r2SCAN run on Σ9 (110) twist grain boundary in bcc W (remark: not checked against measurements) finished: work of separation to the crystal's plain, relaxed faces = 5.46 J/m², work of cleaving the perfect crystal on the boundary's planes = 7.06 J/m²